ωB97X-D3(BJ) predicts that gaseous ZrH(iPr)3⁻ (doublet, rearranged, anion of: hydridotriisopropylzirconium) has a minimum interatomic separation between Zr and H of 1.981 angstrom and a minimum interatomic separation between Zr and C of 2.283 angstrom. DD-r²SCAN gives N on O's site next to Y on Hf's site in HfO2 [Pca21] (in its lowest form at each charge) (remark: not checked against measurements) a lowest principal value of the elastic dipole tensor for q = +2, E$_{F}$ = E$_{VBM}$ (positive = expansive) of 10.4 eV, an intermediate principal double-force moment of the defect (elastic dipole, positive = expansive), charge +2, Fermi level at the top of the valence band of 19.8 eV and a maximum principal elastic dipole, charge +2, E$_{F}$ − E$_{VBM}$ = 0 (positive for expansion) of 21.7 eV. r²SCAN+rVV10 on rev-vdW-DF2 geometries gives an ordered monolayer of the alkyne C8H6 (R-C≡CH → RCC* + ½ H2, R = phenyl) on pristine (111) facet of Al (4.84 molecules/nm², 2 per cell) (remark: not checked against measurements; a thicker slab binds a little more weakly) a ΔE$_{rxn}$ per molecule (vs uncoated surface + gas, negative if favourable) of -0.91 eV. optB88-vdW//rev-vdW-DF2 gives the reaction Al(C2H5)(dmap)* → Al(dmap)* + C2H5* on Al/Cu-terminated η2-CuAl(001) (axes b < c < a) (dmap: 1-dimethylamino-2-propoxide) (remark: this method puts whole depositions too far uphill) a reaction energy E$_{rxn}$, non-interacting separate adsorbates of -0.12 eV. rev-vdW-DF2//r²SCAN+rVV10 gives Si(111) (top Si atoms each bonded to one OH) after replacing 7.8 OH/nm² with Cl (surface area of 1.15 nm² per cell) (remark: r2SCAN+rVV10 missed its lab check on level shifts) a ΔE$_{vac}$ vs. the unmodified surface (referenced to the potential deep in the slab) of 1.39 eV. ωB97M-V/SMD//B3LYP-D4 with no outer waters and a literature proton hydration energy gives the dissociation of [Y(C$_{4}$H$_{5}$O$_{6}$)(H$_{2}$O)$_{6}$]²⁺ into [Y(C$_{4}$H$_{4}$O$_{6}$)(H$_{2}$O)$_{5}$]⁺, H$_{2}$O and H⁺ in water (ligand, in any protonation state: L-tartrate) (remark: this method missed its lab check; the method's mean absolute error on like measurements is 4.1 log units) a dissociation constant (pKa, 25 °C) of -2.0 and a standard Gibbs free energy of reaction at 25 °C of -11.6 kJ mol⁻¹. r²SCAN gives the Si vacancy paired with a vanadium substitutional on Si in 4H-silicon carbide [P6$_{3}$mc, No. 186] (Si(h) and Si(k) sites, total magnetization 2 μ_B (q = -1) and 1 μ_B (q = -2)) (remark: the spin is unsure; such values missed their lab check) a photoluminescence linewidth at 0 K for recombination of a valence-band hole with the defect in charge state -2 of 0.33 eV. rev-vdW-DF2//r²SCAN+rVV10 predicts that the etch step (*Ge)2(*GeH)Ge(SH) + HF(g) + H2O(g) → (*Ge)2GeF(SH) + *GeH2 + H2O(g) (HF breaking the Ge-Ge dimer bond, with H2O as the proton's relay) on Ge(100)-(2×1) slab, one SH plus one H per dimer, every SH on the same row side (initial-state site: d(Ge–S) = 2.26 Å, d(Ge–Ge) = 2.45, 2.46, 2.50 Å, cell area 1.28 nm²) (remark: r2SCAN+rVV10 missed its lab check on barriers) has a reaction barrier with respect to the adsorbed reactant of 1.42 eV, an energy of the TS referenced to the separated reactants of 0.39 eV and a reverse barrier height referenced to the adsorbed products of 0.94 eV. PBEsol on HSE06 geometries gives the Ru$_\text{Al}$ defect in 2H-aluminum nitride (charge 0, spin 1/2, about C1 symmetry, nucleus: Ru with 4 N at 2.01 to 2.10 Å, part of the defect and with the most spin) (remark: transition-metal guests' couplings missed their lab check; the orbital term is left out, and may be large) a ¹⁰¹Ru isotropic hyperfine constant of 28.5 MHz and a dipolar hyperfine coupling T of ruthenium-101 (A∥ = a$_{iso}$ + 2T) of 29.2 MHz. rev-vdW-DF2 gives the reaction HI* → H* + I* on Ir(111) precovered with 7.8 CO per nm² (1.03 nm² cell) (remark: this method missed its lab check on clean surfaces' barriers; the layer rearranges into a higher form than its reference, and a lower one may exist; the saddle is mainly another motion than the bond's breaking) a reverse E$_{a}$ relative to isolated adsorbed products of 1.68 eV. r²SCAN predicts that Ru self-diffusion along the (10$\bar{1}$3)[1$\bar{2}$10] STGB in hcp Ru (remark: this method missed its lab check) has a V_Ru formation energy of 1.98 eV and a Ru self-interstitial formation energy of 4.39 eV. RPBE gives a single Au adatom at an A step (with a square microfacet) of Pd(111) (remark: the same calculation in r2SCAN+rVV10 missed its lab check on barriers; the slab's magnetism may be an artefact) an activation energy for adatom hopping on the upper terrace of 0.104 eV, an E$_{a}$ for hopping along the step foot of 0.333 eV, a step-descent barrier by hopping, from the upper step edge of 0.280 eV, an Ehrlich–Schwoebel barrier for hopping (step-descent saddle energy minus terrace saddle energy) of 0.130 eV, an interlayer diffusion barrier by the exchange (push-out) mechanism, from the upper step edge of 0.488 eV and an Ehrlich-Schwoebel (ES) barrier, exchange mechanism, as descent saddle minus terrace saddle of 0.338 eV. RPBE//rev-vdW-DF2 gives the reaction Mo((CH3)3CN)2(N(CH3)2)2(g) + 8 O3(g) → Mo(s) + 12 CO2(g) + 15 H2(g) + 2 N2(g) (remark: this method missed its lab check, putting depositions too far uphill) an E$_{elec}$(products) − E$_{elec}$(reactants) of -54.04 eV, a reaction free energy ΔG(T = 200 °C, p$_{i}$ = 1 bar for each gas) of -68.67 eV, a reaction free energy ΔG(T = 300 °C, p$_{i}$ = 1 bar for each gas) of -71.16 eV and a reaction free energy ΔG(T = 400 °C, p$_{i}$ = 1 bar for each gas) of -73.68 eV. HSE06 predicts that O_i defect in amorphous In-Ga-Zn oxide, cation ratio In:Ga:Zn = 1:2:1 (at a site where it rests at charge 0 as a peroxide ion, with O bonded to In at 2.11 Å, In at 2.21 Å, and O bonded to Zn at 2.03 Å, Zn at 2.21 Å, In at 2.25 Å) (remark: a learned potential made the glass; not checked against measurements, and a related check on crystals missed; the RPA puts such levels lower in energy; one site in one model) has a trap depth E$_{c}$ − E$_{t}$ (2-/0) of 0.77 eV. a mean-field microkinetic model on r²SCAN+rVV10//rev-vdW-DF2 (worse than guessing on published processes) predicts that thermal ALD of ZrSi2 on Si-terminated ZrSi2(021) (axes c < a < b) from Zr(N(CH3)2)4, then SiHCl3, then H2 (doses: 10 Pa for 2 s then 100 Pa for 10 s then 100 Pa for 10 s, with 5 s purges) (remark: this model missed its lab check; growth from the precursor alone may be false; the model has no sink for the precursor's carbon, so any that stays limits growth; saturation is unsure, as dense layers rebuild the surface; no growth of ZrSi2, with solid Si3N4 favoured; that may be false, as this functional puts deposition too far uphill) has a net number of Si atoms deposited per unit area per cycle at 100 °C of 0.00 atoms/nm² and a net number of Zr atoms deposited per unit area per cycle at 100 °C of 0.00 atoms/nm². DD-PBE0 on HSE06 geometries gives the Zr$_\text{Mg}$ defect in MgO (magnesia) [Fm$\bar{3}$m, No. 225] (charge +1, spin 1/2, about D4h symmetry, nucleus: Mg with 6 O at 2.07 to 2.14 Å, 3.02 Å from the atom with the most spin, mean of 4 alike) a C$_{Q}$(²⁵Mg) of 1.36 MHz and a spin density integrated over the atom's Voronoi cell of 0.008 electrons. DD-RSH-CAM predicts that the Au$_\text{Ta}$ defect in Ta$_{3}$N$_{5}$ (tantalum(V) nitride) [Cmcm, No. 63] (8f Wyckoff site, 6 N neighbours, mean distance 2.09 Å) has a nearest-neighbor Au-N distance (charge state 0) of 2.06 angstrom, a magnitude of the Au displacement from its lattice site for defect charge 0 of 0.11 angstrom, a nearest-neighbor Au-N distance (charge state -2) of 1.99 angstrom, a magnitude of the Au displacement from its lattice site for defect charge -2 of 0.61 angstrom, a nearest-neighbor Au-N distance (charge state -4) of 2.00 angstrom and a magnitude of the Au displacement from its lattice site for defect charge -4 of 1.21 angstrom. r²SCAN+rVV10 gives BN (boron nitride) [P6$_{3}$/mmc, No. 194] (layered hexagonal structure, uniaxial tension along [2$\bar{1}$$\bar{1}$0], other stresses relaxed) (remark: on a k-mesh that may miss the band edges) a theoretical bandgap under a tensile strain of 12.5% of 4.08 eV, a theoretical bandgap under a tensile strain of 15% of 3.93 eV, a theoretical bandgap under a tensile strain of 17.5% of 3.82 eV, a theoretical bandgap under a tensile strain of 18.8% of 3.57 eV, a theoretical bandgap under a tensile strain of 20% of 3.70 eV and a theoretical bandgap under a tensile strain of 22.5% of 3.29 eV. r²SCAN gives substitutional Mo on the Al sublattice at the (211) twin boundary in θ-CuAl$_{2}$ (solute swapped for an Al atom 2.8 Å from the plane of the boundary, one per 0.74 nm² of boundary area) (remark: not checked against measurements) a segregation energy relative to a substitutional site in bulk CuAl$_{2}$ (negative = favorable segregation) of -0.26 eV. HISS predicts that V_O–N complex near the a-SiO$_{2}$/a-InGaZnO$_{4}$ interface (at a depth of 2.2 Å in amorphous InGaZnO$_{4}$ from interface 2) (remark: one site in one model; a metastable level in HSE06; includes a wider rearrangement of the stack; an unsure charge correction; the same calculation in HSE06 missed its lab check) has a trap energy E$_{T}$ − E$_{V}$ for the +1/0 transition, with respect to the a-InGaZnO$_{4}$ valence band of 1.74 eV. DD-PBE0 on HSE06 geometries predicts that the Ir$_\text{Si}$ defect in alpha-quartz silicon dioxide [P3$_{2}$21, No. 154] (-1 charge state, S = 1, near-C2 symmetry) has a total spin-up minus spin-down population of the Ir atoms of 1.50 electrons, a total spin-up minus spin-down population of the O atoms of 0.50 electrons and a total spin-up minus spin-down population of the Si atoms of 0.00 electrons. ωB97X-D3(BJ) gives the gas-phase abstraction YCl3 + CH3 → YCl2 + CH3Cl a Hirshfeld charge q(Y) in the first product of 0.60 e, a r(C–Cl) for the bond formed in the second product of 1.77 angstrom, a Mayer bond order (MBO) of the newly formed C–Cl bond in the second product of 0.97 and a net charge on C in the second product from Hirshfeld population analysis of -0.08 e. r²SCAN+rVV10//rev-vdW-DF2 gives the HCl* + O* → OH* + Cl* step on the Al-terminated (10$\bar{1}$1) facet of Ni$_{2}$Al$_{3}$ (remark: the same calculation in rev-vdW-DF2 missed its lab check; the top lies below the separated reactants or products) an E$_{a}$ relative to separately adsorbed reactants of -0.04 eV. HSE06 on r²SCAN geometries gives a Zn atom (bonded to 4 O at 1.90 to 2.16 Å) in amorphous In-Zn oxide (In:Zn = 1:5) (defect-free, quenched sample 3) (remark: such values missed their lab check; a learned potential made the glass) a zinc-67 quadrupolar coupling C_Q of 26.3 MHz.